{"compound": "a free film of brookite (Pbca) TiO2", "system": "bare, from bulk and surface energies alone", "method": "r2SCAN on r2SCAN+rVV10 geometries", "remark": "the same calculation in r2SCAN+rVV10 missed its lab check; probably wrong, as the bulk phases come out in the wrong order", "thickness above which it is more stable than the rutile (P42/mnm) phase (at that phase's density) [nm]": 3.8}